First-principles data

At the r²SCAN level, cubic CaAu5 (F-43m, No. 216) shows a shortest Au–Au bond length of 2.75 Å and a Ca–Au nearest-neighbor distance of 3.23 Å.

At the r²SCAN level, orthorhombic AcTiAsO2 (Cmcm, No. 63) shows a Ti–O nearest-neighbor distance of 1.89 Å, an Ac–O nearest-neighbor distance of 2.58 Å and a Ti–As nearest-neighbor distance of 2.71 Å.

At the r²SCAN level, monoclinic La2IrGe (P2_1/m, No. 11) shows an Ir–Ge nearest-neighbor distance of 2.74 Å and a La–Ir nearest-neighbor distance of 2.97 Å.

According to r²SCAN, hexagonal PdPtSn (P6_3/mmc, No. 194) has a Pt–Sn nearest-neighbor distance of 2.62 Å and a shortest Pd–Pd bond length of 2.86 Å.

According to r²SCAN, rhombohedral Zr2Mn3Ni (R-3m, No. 166) has a Mn–Ni nearest-neighbor distance of 2.53 Å and a Zr–Mn nearest-neighbor distance of 2.94 Å.

According to r²SCAN, orthorhombic Y2Ga3Sn (Pmm2, No. 25) has a shortest Ga–Ga bond length of 2.39 Å, a Ga–Sn nearest-neighbor distance of 2.57 Å and an Y–Ga nearest-neighbor distance of 3.11 Å.

At the r²SCAN level, Sc5PTe4 (R-3m) shows a Sc–P nearest-neighbor distance of 2.66 Å and a Sc–Te nearest-neighbor distance of 2.91 Å.

According to r²SCAN, cubic CoNi7 (Fm-3m, No. 225) has a Co–Ni nearest-neighbor distance of 2.46 Å and a shortest Ni–Ni bond length of 2.46 Å.

At the r²SCAN level, orthorhombic Cu2RhF6 (Pnnm, No. 58) shows a Cu–F nearest-neighbor distance of 1.96 Å and a Rh–F nearest-neighbor distance of 2.00 Å.

At the r²SCAN level, La2Rh2Ag (P4/mbm) shows a La–Rh nearest-neighbor distance of 2.85 Å and a Rh–Ag nearest-neighbor distance of 2.97 Å.

At the r²SCAN level, Mg3IrCu (Cmcm) shows a Mg–Ir nearest-neighbor distance of 2.63 Å and a Mg–Cu nearest-neighbor distance of 2.65 Å.

At the r²SCAN level, tetragonal Ti4IrPd (P4/mmm, No. 123) shows a Ti–Ir nearest-neighbor distance of 2.69 Å and a Ti–Pd nearest-neighbor distance of 2.73 Å.

According to r²SCAN, Ho5Tl3 (P63/mcm) has a Ho–Tl nearest-neighbor distance of 3.12 Å.

According to r2SCAN+rVV10, monoclinic RbTlHg2Cl6 (C2/c, No. 15) has a Hg–Cl nearest-neighbor distance of 2.33 Å, a Tl–Cl nearest-neighbor distance of 3.08 Å and a Rb–Cl nearest-neighbor distance of 3.17 Å.

According to r2SCAN+rVV10, monoclinic CaIn2Bi3 (C2/c, No. 15) has a Ca–Bi nearest-neighbor distance of 3.20 Å and an In–Bi nearest-neighbor distance of 3.20 Å.

According to r²SCAN, tetragonal USnO (P4/nmm, No. 129) has a U–O nearest-neighbor distance of 2.34 Å and a shortest Sn–Sn bond length of 3.08 Å.